Computed values

- InGa2AlO6 (R3, No. 146): SevenNet-l3i5 (machine-learned potential) GH 81.29 GPa, E_Hill 213.0 GPa, elastic stiffness constant C11 332.6 GPa, elastic stiffness constant C12 153.8 GPa, elastic stiffness constant C13 107.4 GPa, elastic stiffness constant C33 294.1 GPa
- Mg2Ge3O8 (C2/m, No. 12): rigid-ion Morse (force field) GH 58.63 GPa, E_Hill 156.8 GPa, Poisson's ratio (Voigt–Reuss–Hill average) 0.337, isotropic aggregate VP 7.065 km/s, shear sound speed (polycrystalline) 3.504 km/s, Debye temperature ΘD from the average sound velocity 533.8 K
- La3Sc (Imm2, No. 44): PET-OMat-S (machine-learned potential) GH 11.75 GPa, E_Hill 30.86 GPa, Poisson's ratio (Voigt–Reuss–Hill average) 0.313, isotropic aggregate VP 2.773 km/s, shear sound speed (polycrystalline) 1.447 km/s, Debye temperature ΘD from the average sound velocity 148.6 K
- Nb4TaVC2N4 (Cm): MACE-MPA-0 (machine-learned potential) GH 122.2 GPa, E_Hill 327.1 GPa, highest zone-center phonon frequency of the computed cell 566.2 1/cm, excess enthalpy over a mechanical mixture of Amm2 Nb2VCN2 and Amm2 Nb2TaCN2 6.393 meV/atom, Poisson's ratio (Voigt–Reuss–Hill average) 0.338, isotropic aggregate VP 7.566 km/s
- Ga2AlBN2P2 (Pm, No. 6): PBEsol GH 78.69 GPa, E_Hill 197.7 GPa, highest zone-center phonon frequency of the computed cell 830.1 1/cm, excess enthalpy over a mechanical mixture of Pmn21 GaAlNP and Pmn21 GaBNP 65.45 meV/atom, Poisson's ratio (Voigt–Reuss–Hill average) 0.256, Vickers hardness HV from an empirical formula 11.88 GPa
- Ge2Sn3SiN8 (Pm, No. 6): PBE GH 49.05 GPa, E_Hill 131.9 GPa, Poisson's ratio (Voigt–Reuss–Hill average) 0.345, Vickers hardness HV from an empirical formula 7.406 GPa
- HfZr5N6O3 (Cm): MACE-MPA-0+D3(BJ) (machine-learned potential) GH 74.72 GPa, E_Hill 199.8 GPa, highest zone-center phonon frequency of the computed cell 724.6 1/cm, excess enthalpy over a mechanical mixture of Cm Hf2N2O and Cm Zr2N2O 0.186 meV/atom, Poisson's ratio (Voigt–Reuss–Hill average) 0.337, isotropic aggregate VP 6.593 km/s
- B4AsN3 (P-43m, No. 215): GFN1-xTB (tight binding) GH 216.8 GPa, E_Hill 517.0 GPa, excess enthalpy over a mechanical mixture of F-43m BAs and F-43m BN 572.0 meV/atom, Poisson's ratio (Voigt–Reuss–Hill average) 0.192, Vickers hardness HV from an empirical formula 32.74 GPa, isotropic aggregate VP 11.51 km/s